First-principles data

Calculations on KSrBiI6 (space group P312, No. 149) with LDA yield a formation enthalpy of -1.40 eV per atom.